crystal, space group, functional, result
Hf2NiRuSb2, No. 122, r2SCAN, linear pressure coefficient of Eg -1.2 meV/GPa; calculated band gap volume deformation potential 0.18 eV; calculated direct-gap volume deformation potential aV 0.10 eV; bulk modulus (K) 148 GPa
Sc5Mg4Ag, No. 123, r2SCAN, net magnetization 0.03 Bohr magnetons per atom
C8H3Cl2CuNO4, No. 14, r2SCAN+rVV10, "calculated direct-gap volume deformation potential aV 1.15 eV; relative change in magnetic moment per unit volumetric strain, (dM/M)/(dV/V) 0.00; bulk modulus (K) 14.6 GPa"
SrC6, P63/mmc, r2SCAN, L* value 84; colour parameter a* 1; b* value 10; colour coordinate C* (CIELAB) 10
La3Ni4, No. 63, r2SCAN, mean La Bader volume 22.9 Å3; mean Ni Bader volume 17.9 Å3
TiCrSi2, No. 55, r2SCAN, mean atomic volume 13.3 A^3/atom
K2LiAlH6, No. 166, r2SCAN+SOC, valence-band spin splitting 0.00 meV; valence-band spin-splitting coefficient α 0.00 eV Å; conduction-band spin splitting 0.00 meV; CB spin-splitting coefficient α 0.00 eV Å
Zr4AgIn, No. 65, r2SCAN, "resistivity × MFP, worst axis 22.7 ×10⁻¹⁶ Ω m²"
NaCrSe2, No. 166, r2SCAN, shear modulus 34.6 GPa; Young modulus 85.4 GPa; Poisson's coefficient ν 0.23; crystal density 4.67 g/cm³; bulk modulus (K) 52.2 GPa; universal elastic anisotropy index 0.57
C19H14NP, No. 2, r2SCAN+rVV10, hole effective mass at 5 degrees from the crystallographic a direction 9.3 m_0; effective mass of holes at an angle of 15° to [01−1] 21 m_0; effective mass of holes at an angle of 18° to [111] 45 m_0
SrBi2Se4, No. 166, r2SCAN+rVV10, average net Bader charge per Sr atom 1.47 e; average net Bader charge per Bi atom 1.14 e; average net Bader charge per Se atom -0.94 e
Ni5Ir, No. 189, r2SCAN, 11 component of the elastic stiffness tensor in Voigt notation 398 GPa; 12 component of the elastic stiffness tensor in Voigt notation 184 GPa; 13 component of the elastic stiffness tensor in Voigt notation 148 GPa; 33 component of the elastic stiffness tensor in Voigt notation 412 GPa; 44 component of the elastic stiffness tensor in Voigt notation 66.1 GPa